DFT results

compound & space group & method & formation energy [eV per atom] & expt. \\
\hline
SiIF5 & Cm & r2SCAN+D4 & -2.56 & - \\
Cr3V2O10 & P21 & r2SCAN+U & -2.28 & - \\
TlAsTe2 & I41md & r2SCAN+rVV10 & -0.12 & - \\
cubic Ge & Ia-3 & r2SCAN meta-GGA & 0.17 & - \\
orthorhombic Tl2Zn3Se4 & Ibam & r2SCAN+rVV10 & -0.65 & - \\
cubic RaUN3 & Pm-3m & DFT (PBE) & -0.90 & - \\
monoclinic NiWO4 & - & DFT (PBE) & -1.67 & formation enthalpy = -270.9 kcal/mol (298 K) \\
triclinic Na2Si3TeO10 & P-1 & r2SCAN meta-GGA & -2.35 & - \\
rhombohedral Mg3V2O5 & R3m & r2SCAN+U & -2.65 & - \\
rhombohedral Hf2ReTc3 & R-3m & r2SCAN meta-GGA & -0.37 & - \\
orthorhombic Ag7V2O2Cl9 & Immm & r2SCAN+U+rVV10 & -1.02 & - \\
HfFe3B2 & P6/mmm & r2SCAN meta-GGA & -0.32 & - \\